DFT results

Compound  Space group  Case  Functional  Remark  Energy of formation [eV]
Nb2 Si4 Ta1 Ti1  Pmm2, No. 25  Si_Ti[0] center, 32-atom supercell, referenced to the pure elements  MACE-MPA-0 (machine-learned potential)  doubtful: it relaxed to a cell whose proportions differ from the given one's by over 8%  1.31
As1 Ga3 Sb2  P3m1, No. 156  V_As[0] center, biaxially strained by +3% in the (0001) plane ({111} in cubic notation), cell of 24 atoms, elemental reference states  LDA  -  2.59